Tl5Pb (space group Cmmm) by r2SCAN -> theoretical density 11.27 g/cm³, energy relative to competing phases 8 meV atom⁻¹, atomisation energy per atom 2.21 eV/atom, electronic density of states at the Fermi level N(EF) 0.40 per eV per atom
VMn2Ge (space group F-43m, cubic) by r2SCAN -> ΔEf -0.19 eV/atom